HISS predicts that a N–vacancy defect pair (N<sub>O</sub>–V<sub>O</sub>) in baddeleyite-type hafnium dioxide (at O sites with 3 Hf neighbors (average 2.08 Å) and 3 Hf neighbors (average 2.08 Å), spin moment 0 μB in the +3 charge state and 1 μB in the +2 charge state, with the +3 charge state in a metastable structure) (remark: a lower electronic state was found; one charge is never the lowest (negative U); the host also self-traps holes; such values missed their lab check) has a vertical photoionization energy (hole release from charge +3) of 5.71 eV.